formula & space group & system & functional & work function Φ [eV] \\
\hline
Na6BiS2 & P-3m1 & (0001) surface & r2SCAN+rVV10 & 2.43 \\
CaNiZn2 & Cmcm & (010) surface, no spin & DFT (r2SCAN) & 2.50 \\
Ni$_2$Mg$_2$Li$_3$ & R-3m, no. 166 & (10-11) facet, no spin & DFT (r2SCAN) & 2.87 \\
V2C & P-31m & (11-22) surface & DFT (r2SCAN) & 3.83 \\
Hf3SiC2 & P63/mmc & (10-10) surface & DFT (r2SCAN) & 3.36 \\
Cu$_2$Sc$_6$O & P2$_1$/c, no. 14 & (10-3) facet & r2SCAN+rVV10 & 3.69 \\
Ta$_2$NaN$_3$ & P6$_3$/mmc, no. 194 & (0001) facet & DFT (r2SCAN) & 2.47 \\
FeZr$_3$Sb$_3$ & Cmc2$_1$, no. 36 & (130) facet & DFT (r2SCAN) & 4.12 \\
tungsten pentoxide (W$_2$O$_5$) & C2/c, no. 15 & (20-1) facet & DFT (r2SCAN) & 5.60 \\
BiRh$_3$Mn$_2$ & P4/nmm, no. 129 & (102) facet & DFT (r2SCAN) & 4.03 \\
Hf3InN & Pm-3m & (111) surface & DFT (r2SCAN) & 4.47 \\
RhPt3Sb4 & P-3m1 & (10-13) surface & DFT (r2SCAN) & 4.81 \\